formula & space group & method & result & experimental value \\
\hline
Au3Y2Ca & P4/mmm & PET-OMat-S (machine-learned potential) & C44 24.16 GPa; Poisson's ratio νH in the Hill approximation 0.332; polycrystalline longitudinal sound velocity 3.190 km s⁻¹; vt (polycrystal) 1.599 km s⁻¹; θD from elastic constants 185.5 K & - \\
In2ZnMg6 & P-62m & PET-OMat-S (machine-learned potential) & C44 16.51 GPa; Poisson's ratio νH in the Hill approximation 0.291; polycrystalline longitudinal sound velocity 4.385 km s⁻¹; vt (polycrystal) 2.382 km s⁻¹; θD from elastic constants 282.9 K & - \\
Ni3Pd2Co3 & P3m1 & SevenNet-l3i5 (machine-learned potential) & C44 59.37 GPa; Poisson's ratio νH in the Hill approximation 0.368 & - \\
In2Pd4Ti3 & P-3m1 & MACE-MPA-0 (machine-learned potential) & C44 28.11 GPa; Poisson's ratio νH in the Hill approximation 0.391; polycrystalline longitudinal sound velocity 4.282 km s⁻¹; vt (polycrystal) 1.811 km s⁻¹; θD from elastic constants 238.2 K & - \\
Al2GeTe & I-42d & MACE-MPA-0 (machine-learned potential) & C44 29.28 GPa; Poisson's ratio νH in the Hill approximation 0.311; polycrystalline longitudinal sound velocity 4.530 km s⁻¹; vt (polycrystal) 2.371 km s⁻¹; θD from elastic constants 262.7 K & - \\
ordered PbS0.2Te0.8 & R-3m & PET-OMat-S (machine-learned potential) & C44 31.91 GPa; Poisson's ratio νH in the Hill approximation 0.291; polycrystalline longitudinal sound velocity 2.886 km s⁻¹; vt (polycrystal) 1.566 km s⁻¹; θD from elastic constants 161.2 K & - \\
ZnRh5Fe4 & P4/mmm & PET-OMat-S (machine-learned potential) & C44 104.8 GPa; Poisson's ratio νH in the Hill approximation 0.330; polycrystalline longitudinal sound velocity 5.300 km s⁻¹; vt (polycrystal) 2.671 km s⁻¹; θD from elastic constants 373.4 K & - \\
GaAs & P42/mnm & DFT-PBEsol & C44 31.19 GPa; Poisson's ratio νH in the Hill approximation 0.324; empirically predicted hardness HV 3.895 GPa; polycrystalline longitudinal sound velocity 4.482 km s⁻¹; vt (polycrystal) 2.286 km s⁻¹; θD from elastic constants 263.2 K & GaAs (F-43m): transverse speed of sound 3.35 km/s (single crystal, 300 K, piezoelectrically active shear mode), Debye temperature 360 K (effective value at 300 K); GaAs (cubic, F-43m): longitudinal speed of sound 5.2 km/s; GaAs (sphalerite, F-43m): Poisson's ratio 0.29; GaAs (zinc blende, F-43m): microindentation hardness 7.07 GPa (20 g load, PMT-3 microhardness tester) \\
TaMo8 & I4/mmm & EAM (force field) & C44 110.6 GPa; Poisson's ratio νH in the Hill approximation 0.302; polycrystalline longitudinal sound velocity 6.091 km s⁻¹; vt (polycrystal) 3.243 km s⁻¹; θD from elastic constants 429.6 K & - \\
Zr4ScN4 & I4/m & PET-MAD-S 1.6 (machine-learned potential) & C44 125.1 GPa; Poisson's ratio νH in the Hill approximation 0.216; polycrystalline longitudinal sound velocity 7.595 km s⁻¹; vt (polycrystal) 4.569 km s⁻¹; θD from elastic constants 633.3 K & - \\
PbCdP2 & I-42d & DFT-r2SCAN & C44 36.33 GPa; Poisson's ratio νH in the Hill approximation 0.297; polycrystalline longitudinal sound velocity 3.950 km s⁻¹; vt (polycrystal) 2.123 km s⁻¹; θD from elastic constants 235.0 K & - \\
Co3MoTi4 & P4/mmm & PET-OMat-S (machine-learned potential) & C44 47.61 GPa; Poisson's ratio νH in the Hill approximation 0.353; polycrystalline longitudinal sound velocity 5.764 km s⁻¹; vt (polycrystal) 2.747 km s⁻¹; θD from elastic constants 382.9 K & - \\
AlHf2C MAX phase & P6_3/mmc & PET-MAD-S 1.6 (machine-learned potential) & C44 114.2 GPa; Poisson's ratio νH in the Hill approximation 0.169; polycrystalline longitudinal sound velocity 5.303 km s⁻¹; vt (polycrystal) 3.348 km s⁻¹; θD from elastic constants 432.4 K & - \\
Ga2PtRhTi2 & P-6m2 & PET-OMat-S (machine-learned potential) & C44 20.12 GPa; Poisson's ratio νH in the Hill approximation 0.374 & - \\
PdV & P4/mmm & SevenNet-l3i5 (machine-learned potential) & C44 75.26 GPa; Poisson's ratio νH in the Hill approximation 0.384; polycrystalline longitudinal sound velocity 5.302 km s⁻¹; vt (polycrystal) 2.300 km s⁻¹; θD from elastic constants 319.8 K & - \\
Sc3C & R-3m & MACE-MPA-0 (machine-learned potential) & C44 18.22 GPa; Poisson's ratio νH in the Hill approximation 0.278 & - \\